First-principles data

PBEsol predicts that orthorhombic PtPd3Lu4P4 (space group Fmm2) has a calculated band-gap energy of 0.00 eV.
HSE06 gives PdTeO3 (space group P21/m) (+1% biaxial strain in the (001) plane) a calculated band-gap energy of 2.17 eV.
HSE06 gives V3Fe (space group Pm-3n) (-1.5% biaxial strain in the (001) plane) a calculated band-gap energy of 0.00 eV.
SCAN gives monoclinic HgZnSe2 (space group Cm) a calculated band-gap energy of 0.23 eV.
HSE06 gives cubic BiAuCa2 (space group Fm-3m) (-2.25% biaxial (001) strain at constant perpendicular cell length) a calculated band-gap energy of 0.00 eV.
MS-B86bl predicts that cubic CoFeTiSi (space group F-43m) (-0.75% (001) biaxial strain) has a calculated band-gap energy of 0.00 eV.
mBEEF gives FrNa4Br5 (space group Immm) a calculated band-gap energy of 4.71 eV.
HSE06 predicts that Y4C2SbP (space group P-6m2) has a calculated band-gap energy of 0.00 eV.
In experiments on unstrained SiC (2H, P63mc), the band gap is 3.3 eV (indirect). LDA predicts that 2H-SiC (space group P63mc) (-1.6% uniaxial strain along [1-100]) has a calculated band-gap energy of 2.00 eV.
HSE06 gives rhombohedral Pb5Ge2S5Se2 (space group R3m) (using the Pb5Sn2S5Se2 cell parameters) a calculated band-gap energy of 1.03 eV.
r2SCAN gives SrNiP (space group P-6m2) (on the lattice of SrPtP) a calculated band-gap energy of 0.00 eV.
r2SCAN gives rhombohedral GaIn4PAs4 (space group R3m) a calculated band-gap energy of 0.17 eV.
HSE06 predicts that tetragonal SnSiSe4 (space group I-4) has a calculated band-gap energy of 2.58 eV.
optB88-vdW gives cubic Sc4N3 (space group Pm-3m) a calculated band-gap energy of 0.00 eV.
HSE06+D3(BJ) predicts that orthorhombic SnTiCu2O6 (space group Pmm2) (remark: not the ground state) has a calculated band-gap energy of 3.13 eV.
r²SCAN+rVV10 predicts that Zn6MgS6Se (space group R3m) has a calculated band-gap energy of 2.29 eV.
HISS predicts that Hf2RhAu3 (space group P4mm) (-1% uniaxial strain along [110]) has a calculated band-gap energy of 0.00 eV.
HSE06 predicts that tetragonal Pd5Ti3 (space group P4/mmm) (-0.8% (110) biaxial strain) has a calculated band-gap energy of 0.00 eV.
HSE06 predicts that monoclinic YLaLi2Te4 (space group P2/m) has a calculated band-gap energy of 1.65 eV.
HSEsol gives Ga2Al2BP5 (space group R3m) (+1% biaxial strain in the (10-10) plane) a calculated band-gap energy of 1.54 eV.
r²SCAN+D4+SOC predicts that rhombohedral MgSiF6 (space group R-3) has a calculated band-gap energy of 9.07 eV.
r2SCAN predicts that orthorhombic GaZn2Rh6Hf3 (space group Immm) (at 10 GPa) has a calculated band-gap energy of 0.00 eV.
DD-r²SCANH gives monoclinic ZnAg2SiSSe3 (space group Cm) (-0.8% (100) biaxial strain) a calculated band-gap energy of 1.87 eV.
rev-vdW-DF2 gives cubic BiSnAg4 (space group F-43m) a calculated band-gap energy of 0.00 eV.
LDA gives monoclinic AuAg2Rb3Cl6 (space group C2/m) (using the K3Ag2AuCl6 cell parameters) a calculated band-gap energy of 3.38 eV.
When unstrained BN (hexagonal, P63/mmc) is measured, the band gap is 5.96 eV (indirect). QSGW predicts that w-BN (-4.5% axial strain along [11-20] at fixed cross-section) has a calculated band-gap energy of 6.79 eV.
r²SCAN+rVV10 predicts that L12 Pt3Zn (space group Pm-3m) (using the MnPt3 cell parameters) has a calculated band-gap energy of 0.00 eV.
PBE0-1/3 predicts that AlB2P3 (space group P3m1) has a calculated band-gap energy of 2.04 eV.
r²SCAN0 predicts that orthorhombic ZnSn3O4 (space group Amm2) (-2% (001) biaxial strain) has a calculated band-gap energy of 2.02 eV.
r2SCAN predicts that monoclinic Ga4SrO7 (space group C2/c) (uniaxial [001] strain of +0.8%) has a calculated band-gap energy of 3.23 eV.
HISS predicts that hexagonal Zr2N2Se (space group P6_3/mmc) (at 8 GPa) has a calculated band-gap energy of 1.56 eV.
DD-RSH-CAM gives Na2In2SeTe3 (space group C2) a calculated band-gap energy of 2.61 eV.